DFT results

[HSE06 on r²SCAN+rVV10 geometries] M-phase (P21/c) ZrO2 (100) film with 6 layers of metal ions and vacuum on both sides, double-sided HF adsorption, 1 per side per 28 Å² cell (remark: not checked against measurements; sensitive to the arrangement of H; the k-mesh can miss a band edge): mean IE of the two faces = 9.05 eV, depth of the conduction band minimum below the vacuum level, averaged over both faces = 3.68 eV, calculated E_g (counting any surface states) = 5.4 eV
[HSE06 on r²SCAN+rVV10 geometries] M-phase (P21/c) Hf0.5Zr0.5O2 (001) film with 4 layers of metal ions and vacuum on both sides, interleaved Hf and Zr atomic planes, adsorbate-free (remark: not checked against measurements; the k-mesh can miss a band edge): IE (higher-E_vac face) = 8.07 eV, ionization potential (IP) at the face with the lower vacuum level = 8.02 eV, EA (higher-vacuum-level surface) = 2.98 eV, electron affinity E_ea of the termination with the lower vacuum energy = 2.94 eV, calculated E_g (counting any surface states) = 5.1 eV
[one-shot HSE06 on r²SCAN+rVV10 orbitals and geometries] polar o-phase (Pca21) HfO2 (101) film with 8 layers of metal ions and vacuum on both sides, uncapped clean surfaces, c-axis polar (remark: this method missed its lab check; it may have no barrier to the lower form; only metastable; the k-mesh can miss a band edge): depth of the bulk valence band maximum below the vacuum level of the positive polar face = 6.22 eV, ionization energy from the bulk VBM at the negative polar surface = 8.85 eV